crystal; case; theory; zero-point vibrational energy [eV]; lowest harmonic vibrational wavenumber [cm^-1]; max. harmonic vib. freq. [cm^-1]
gaseous CH3Cl⁺; doublet, cation of: chloromethane; ωB97X-D3(BJ); 0.925; 482; 3131